Simulation summary

## parallel bilayer of MoSi2N4 in AbBcBbA AbBcBbA stacking, +2% in-plane biaxial strain, sites labeled bottom to top, uppercase for anions and lowercase for cations
optB86b-vdW results
remark: not checked against measurements
ΔE w.r.t. AbBcBbA BcCaCcB stacking: 65.99 meV per unit cell
perpendicular distance between facing atomic planes of neighbouring layers: 3.498 Å

## bilayer of WSiGeN4 (N-Ge-N-W-N-Si-N from the bottom) on MoSi2N4 in AbBcBbA CaAbAaC stacking, sites labeled bottom to top, uppercase for anions and lowercase for cations, strained to the same lattice parameter
rev-vdW-DF2 results
remark: not checked against measurements
ΔE w.r.t. AbBcBbA BcCaCcB stacking: 4.65 meV per unit cell
perpendicular distance between facing atomic planes of neighbouring layers: 2.965 Å
electrostatic potential of the top vacuum region relative to the bottom one: 463.4 mV
ω_shear (rigid layers): 15.0 cm⁻¹
interlayer breathing frequency ω_LB in the rigid-layer model: 28.6 cm⁻¹

## a bilayer of MoSiGeN4 (N-Si-N-Mo-N-Ge-N from the bottom) on MoSi2N4 in AbBcBbA AbBcBbA stacking, sites lettered from the bottom, anions in capitals, strained to a common lattice
r2SCAN+rVV10 results
remark: not checked against measurements
ΔE w.r.t. AbBcBbA BcCaCcB stacking: 66.75 meV per unit cell
perpendicular distance between facing atomic planes of neighbouring layers: 3.500 Å
electrostatic potential of the top vacuum region relative to the bottom one: -580.4 mV